DFT results

monoclinic chromium(II) fluoride (CrF$_2$) (space group P2$_1$/c), element: Cr
functional: r2SCAN+U (U by linear response)
E$_g$ (r2SCAN with its own linear-response U, no V): 4.00 eV